Simulation summary

* bixbyite In2O3 [No. 206], (Vac_In + F_O) complex, charge -1, spin 1/2, on the In site with 6 O at a mean 2.19 Å, about C1 symmetry, nucleus: In with 6 O at 2.13 to 2.26 Å, 4.76 Å from the atom with the most spin: DFT-HSE06 (remark: this charge is never the stable one; the isotropic part lacks core polarization) ¹¹⁵In isotropic hyperfine constant -25.1 MHz, anisotropic ¹¹⁵In hyperfine interaction constant b (A∥ = a + 2b) 1.48 MHz
* InGaZnO4 [No. 10], (O_i + H_i) complex, Ga and Zn ordered in rows, charge 0, spin 1/2, about C1 symmetry, nucleus: In with 6 O at 2.16 to 2.24 Å, 5.07 Å from the atom with the most spin: r2SCAN on HSE06 geometries (remark: this charge is never the stable one; the isotropic part lacks core polarization) ¹¹⁵In isotropic hyperfine constant -6.59 MHz, anisotropic ¹¹⁵In hyperfine interaction constant b (A∥ = a + 2b) -0.13 MHz
* diamond cubic Si [Fd-3m], In on Si's site next to interstitial O, charge 0, spin 1/2, about Cs symmetry, nucleus: In with 4 Si at 2.51 to 2.65 Å, part of the defect, 2.65 Å from the atom with the most spin: PBEsol on HSE06 geometries (remark: the isotropic part lacks core polarization) ¹¹⁵In isotropic hyperfine constant -51.9 MHz, anisotropic ¹¹⁵In hyperfine interaction constant b (A∥ = a + 2b) 63.7 MHz
* monoclinic HfO2, In_Hf center, charge 0, spin 1/2, about C1 symmetry, nucleus: In with 7 O at 2.09 to 2.49 Å, part of the defect, 2.49 Å from the atom with the most spin: PBEsol on HSE06 geometries (remark: a lower, rearranged state exists; the isotropic part lacks core polarization) ¹¹⁵In isotropic hyperfine constant -74.5 MHz, anisotropic ¹¹⁵In hyperfine interaction constant b (A∥ = a + 2b) 2.62 MHz